First-principles data

Ba3IrC3N3 (space group P63/m, no. 176), (0001) surface plane, 11.4 Å thick film | HSE06 | conduction band minimum below the vacuum level: 1.5 eV
Cs2PdS2 (space group Cmc21, no. 36), (010) surface plane, 12.5 Å thick film | PBEsol | conduction band minimum below the vacuum level: 2.1 eV